Computed values

r2SCAN+D3(BJ) run on gold trichloride (P2₁/c), under biaxial strain of +3% in the (001) plane finished: maximum distance from Au to its first-shell neighbors = 2.356 Å, strain perpendicular to the (001) plane = -3.140 %
PBEsol run on Sc₄AsTe₄ (I4/m) finished: atomic volume = 25.7 Å3/atom
rVV10 run on TaNbPdS₆ (Cm) finished: computed E_gap = 0.00 eV
PBEsol run on hexagonal lanthanum(III) oxide (P3̄m1), uniaxially strained by +2% along [112̄0], zero transverse strain finished: frequency of the lowest Γ-point optical mode (negative values denote imaginary frequencies) = 101.1 1/cm, mean high-frequency relative permittivity = 4.860, mean long-wavelength refractive index = 2.204; vs measured: unstrained La2O3 (P-3m1): electronic permittivity 4 (from refractive index squared), refractive index 2
r2SCAN run on Li3AcAs2 (P-3m1) finished: unit cell dimension a = 4.427 Å, cell parameter along the c axis = 7.261 Å, ρ_calc = 5.358 g/cm^3, average nearest-neighbor distance = 2.759 Å
r2SCAN run on Zr₄N₂O₅ (I4cm), (110) in-plane biaxial strain of +2%, no out-of-plane cell relaxation finished: E_strain = 14.89 meV/atom, average in-plane stress (tensile positive) = 9.495 GPa
evGW@r2SCAN run on Pb₄CaTe₅ (R3̄m) finished: computed E_gap = 1.39 eV
PBEsol run on Mg₄Zn₃CdSe₈ (C2) finished: atomic volume = 24.9 Å3/atom
PBEsol run on Hf3Pd4Si4 (Immm) finished: mean density of states in a window of roughly ±0.4 eV centred on EF = 0.333 states/eV per atom
PBEsol+D3(BJ) run on Na₄HgP₂ (R3̄m), uniaxially strained by +1.5% along [0001], zero transverse strain finished: electron band mass = 0.21 m_e
PBEsol run on Mn₂IrCo₂CuAl₂ (P4̄m2), P4̄m2 atomic arrangement with 67% mixed pairs finished: magnetization M = 1.02 μB/atom
HSE06 run on SiN2 (Pa-3), +2.4% uniaxial strain along [001], other dimensions held finished: computed E_gap = 6.67 eV
r2SCAN run on Mn₇Cr (I4/mmm) (remark: doubtful) finished: magnetization M = 0.88 μB/atom
r2SCANh run on hexagonal dirubidium hexafluoromanganate, ferromagnetically ordered finished: magnetization M = 0.33 μB/atom
r2SCAN+D3(BJ) run on C₁₂H₁₂CrO₆ (R3), pressurized to 0.5 GPa finished: frequency of the lowest Γ-point optical mode (negative values denote imaginary frequencies) = 76.13 1/cm
HSE06+D3 run on C₁₄H₈Fe₂N₆O₄S₄ (P1̄) finished: highest spin magnetic moment among all atomic sites = 3.229 μ_B